DFT results

PBEsol run on MgZnO2 [P3m1] finished: energy relative to the P4/mmm structure = 5.01 meV/atom
PET-OMat-S (machine-learned potential) run on TaPt [#63] finished: energy relative to the P4/mmm structure = 59.97 meV/atom